Simulation summary

HfV2 [I41/amd], (301) surface
functional: r2SCAN
surface energy: 2.25 J/m2

2H-MoS2 [P63/mmc], (0001) surface
functional: r2SCAN+rVV10
surface energy: 0.19 J/m2

Pt2CuAl [Fm-3m], (110) surface
functional: r2SCAN
surface energy: 1.51 J/m2

Hf2Ga3 [Fdd2], (1 1 1) slab
functional: r2SCAN
surface energy: 1.80 J/m2

BiTaBr6 [P-6m2], (11-21) slab
functional: optB86b-vdW
surface energy: 0.05 J/m2

PtPb [P63/mmc], (21-30) surface
functional: r2SCAN+rVV10
surface energy: 1.03 J/m2

AcIr3B2 [P6/mmm], (11-21) slab
functional: r2SCAN
surface energy: 1.45 J/m2

Pd6P [I4/mmm], (1 0 3) slab
functional: r2SCAN
surface energy: 1.57 J/m2

BaAcTl2 [Fm-3m], (331) surface
functional: r2SCAN+rVV10
surface energy: 0.71 J/m2

TiAsTe [Immm], (0 1 1) slab
functional: r2SCAN+rVV10
surface energy: 0.58 J/m2

CsTi3Bi5 [P6/mmm], (0001) surface
functional: r2SCAN+rVV10
surface energy: 0.28 J/m2

LaNiSi [I4_1md], (1 0 1) slab, ISPIN = 1
functional: r2SCAN+rVV10
surface energy: 1.53 J/m2

Cu3Ga4Al [R-3m], (10-17) slab
functional: r2SCAN
surface energy: 0.99 J/m2

ordered Rb0.5Li1.5Pt3 [P-62m], (0001) slab
functional: PBE
surface energy: 0.36 J/m2

Pd4PbGeAs2 [Imm2], (011) surface
functional: r2SCAN+rVV10
surface energy: 0.99 J/m2

CdIBr [P-3m1], (0001) slab
functional: r2SCAN+rVV10
surface energy: 0.11 J/m2

SrRh [P6_3/mmc], (10-10) slab
functional: r2SCAN
surface energy: 0.72 J/m2

tetragonal LaSeF, (0 0 1) slab
functional: r2SCAN+rVV10
surface energy: 0.61 J/m2

CuZn3Po4 [P-43m], (100) surface
functional: r2SCAN+rVV10
surface energy: 0.50 J/m2

half-Heusler YPdBi, (1 1 0) slab
functional: r2SCAN+rVV10
surface energy: 1.31 J/m2

Th2TlC2Te2 [P2_1/c], (1 0 0) slab, alt. termination
functional: r2SCAN+rVV10
surface energy: 0.61 J/m2

BaIrIn [P4/nmm], (001) surface
functional: PBE
surface energy: 0.16 J/m2

MgAuAs [F-43m], (1 0 0) slab, alt. termination
functional: r2SCAN
surface energy: 0.84 J/m2

NaHf3P4 [R-3m], (0001) slab, alt. termination
functional: r2SCAN
surface energy: 0.92 J/m2